Simulation summary

Compound; Symmetry; Functional; Remark; Result
orthorhombic Al2B3N4P; Imm2; HSE06; doubtful; directionally averaged hole effective mass (harmonic mean) 0.425 m0
Mg5PdAl; P4/mmm; r2SCAN-L; -; D(E) averaged from about 0.2 eV below to about 0.2 eV above EF 0.331 states/eV per atom